Computed values

At the HSE level, the LaY5Al4 (110) surface (P4/mmm, no. 123) (10.0 Å film) shows an E_vac − E_F of 3.26 eV. At the r2SCAN+SOC level, the (10-10) surface of Zr2RuGa3 (P63/mmc) (13.5 Å film) shows an E_vac − E_F of 3.66 eV. At the AM05 level, the Au5Cu3 (110) surface (P4/mmm, no. 123) (4.0 Å film) shows an E_vac − E_F of 5.09 eV. According to LDA, the (110) surface of Ir8Co (I4/mmm) (11.4 Å film) has an E_vac − E_F of 5.88 eV. At the r²SCAN level, the Mn3Zn2Ga2 (100) surface (C2/m, no. 12) (4.5 Å film) (remark: doubtful) shows an E_vac − E_F of 4.33 eV. At the EV93 level, the (11-20) surface of Zr2GaC (P63/mmc) (8.2 Å film) shows an E_vac − E_F of 2.54 eV. According to r2SCAN+SOC, the WSb2S (110) surface (C2/m, no. 12) (15.6 Å film) has an E_vac − E_F of 4.52 eV. At the PBEsol+SOC level, the WCrFeAl (110) surface (F-43m, no. 216) (4.1 Å film) shows an E_vac − E_F of 4.76 eV. At the r2SCAN+SOC level, the (010) surface of ScHf2Zr3N6 (C2/m) (9.6 Å film) shows an E_vac − E_F of 2.88 eV. At the LDA level, the (010) surface of AgCu5 (Cmmm) (5.5 Å film) shows an E_vac − E_F of 4.77 eV. According to GGA-PBEsol, the TiV5Mn4 (110) surface (P4/mmm, no. 123) (8.1 Å film) has an E_vac − E_F of 4.67 eV. At the LDA level, the Y2IrNi (100) surface (P21/m, no. 11) (15.6 Å film) shows an E_vac − E_F of 2.44 eV. At the r2SCAN+rVV10+SOC level, the Sc3Pd2In3 (10-10) surface (P-62m, no. 189) (6.4 Å film) shows an E_vac − E_F of 3.79 eV. At the r²SCAN level, the ZrTa5Ru6 (001) surface (P2/m, no. 10) (6.8 Å film) shows an E_vac − E_F of 4.70 eV. At the HSE level, a (0001)-cut slab of CaY3 (about 11 Å thick ({0001} on the underlying hexagonal axes)) (remark: doubtful: this k-mesh is coarse for a metal) shows an E_vac − E_F of 3.13 eV. At the HSE level, the V3B4 (010) surface (Immm, no. 71) (6.0 Å film) shows an E_vac − E_F of 4.25 eV. According to SG4, the MgIrO4 (001) surface (P21/c, no. 14) (10.0 Å film) has an E_vac − E_F of 5.52 eV. According to r2SCAN+SOC, the (100) surface of Ta3Mo (Pmma) (6.9 Å film) has an E_vac − E_F of 4.82 eV. According to r2SCAN+D3(BJ), a sheet of AsSeCl (P3m1) (3 layers) (remark: doubtful) has an E_vac − E_F of 4.01 eV. At the HISS level, the (11-20) surface of SrTiSn3 (P63/mmc) (10.4 Å film) shows an E_vac − E_F of 4.18 eV. At the GGA-PBEsol level, a (10-10)-cut slab of Pt3GeBi5 (about 11 Å thick (on the ordered crystal's own axes), with Sb for the outermost Bi) shows an E_vac − E_F of 4.57 eV. According to rVV10, the Li2ZnSi (0001) surface (P63/mmc, no. 194) (16.3 Å film) (remark: doubtful) has an E_vac − E_F of 2.46 eV. According to GGA-PBEsol, substitutional Si on the As site in a sheet of MnAsS4 (1 in 6) has an E_vac − E_F of 5.60 eV. According to HSE, a (111) film of Nb (about 11 Å thick, with Ti for the outermost Nb) has an E_vac − E_F of 3.78 eV.